DFT results

Task: estimate the LAK on r2SCAN geometries result for a Ga atom (bonded to 4 O; 3.16 Å from the defect) at an O vacancy (charge +2; the missing O was bonded to 1 In and 2 Ga; nearest metals Ga at 1.9 Å, Ga at 2.2 Å, In at 2.7 Å, Ga at 3.2 Å and Zn at 3.5 Å) in InGaZnO₄ in a low-density amorphous state at 5.24 g/cm³ (remark: such values missed their lab check; a learned potential made the glass).
Answer: quadrupole coupling C_Q of ⁷¹Ga 12.5 MHz